First-principles data

When F-43m SiGe containing 3.7×10²⁰ cm⁻³ of Be_Ge defects (1.56% of Ge sites) (ordered alloy, periodic array of neutral dopants, at the undoped r2SCAN lattice, site symmetry -43m) is calculated with DFT (r2SCAN) (remark: not checked against measurements), the average Be nearest-neighbor distance is 2.220 angstrom, the displacement of the Be atom from its ideal lattice site is 0.00 angstrom and the mean radius R<sub>1</sub> of the replaced atom's first coordination shell in the dopant-free host is 2.402 angstrom.